DFT results

AFQMC on cohesion (with the RPA's size correction) run on defect chalcopyrite Ga2ZnTe4 finished: AFQMC cohesive energy = 2.86 eV atom⁻¹, correlation share of E_coh = 49 %